{"compound": "a Ga vacancy near the interface of Al2O3 on Ga-terminated GaAs(001)", "system": "0.1 Å into the GaAs from interface 1, the upper cation-terminated (001) face of GaAs against Al2O3, at a site bonded to 2 As + 3 O", "method": "TASK", "remark": "one site in one model; includes a wider rearrangement of the stack; not converged with the cell's size; the same calculation in HSE06 missed its lab check", "transition level above valence band of GaAs (-1/-3) [eV]": 0.55}